First-principles data

DFT (PBE) predicts that AgNiPBr (R3m) has a density of states within about 0.2 eV of the Fermi level of 0.630 states/eV per atom and a mean Fermi velocity of 2.706 10⁵ m/s.
DFT (PBEsol) predicts that Nb4AsP3 (C2) (-2% biaxial strain parallel to (010)) (remark: doubtful) has a density of states within about 0.2 eV of the Fermi level of 0.145 states/eV per atom.